ordered Na0.5Li0.5SbSe2 [Pmm2] (1 + 1 superlattice) was studied in revTPSS, where its calculated band gap equals 0.2 eV.

Au3CuSb4 [P2/m] was studied in PBE+D3(BJ), where its calculated band gap equals 0.0 eV.

Within GGA-PBEsol, FeB [Pnma] is found to have a calculated band gap of 0.0 eV. When FeB (Pnma) is measured, the band gap is 0 eV (a metal, no gap).

ordered Ba0.5Sr0.5CaNCl [R3m] (1 + 1 superlattice) was studied in GGA-PBEsol, where its calculated band gap equals 1.5 eV.

Within DFT-LDA, TaSnSe2S2 [Pm] (1 + 1 superlattice) is found to have a calculated band gap of 0.0 eV.

Within GGA-PBE, BiScO3 [P63/mmc] is found to have a calculated band gap of 1.1 eV.

Within B3LYP, In2GaN3 [P3m1] is found to have a calculated band gap of 1.4 eV.

Within HSE06@PBE, a sheet of Tl2O (two layers, turned 180°, Tl over a deeper Tl) is found to have a calculated band gap of 1.3 eV.

Within HSE06@PBE, a 2D sheet of ordered In0.5Ga0.5S (two layers, turned 180°, S over Ga) is found to have a calculated band gap of 2.2 eV.

A 2D sheet of CrPCl was studied in vdW-DF-C09, where its calculated band gap equals 0.7 eV.

A 2D sheet of Bi2SeTe2 (two layers, turned 180°, Te over Se) was studied in PBE+D3(BJ), where its calculated band gap equals 0.5 eV.

A 2D sheet of WTe2 (two layers, turned 180°, Te over W) was studied in GGA-PBEsol, where its calculated band gap equals 1.0 eV.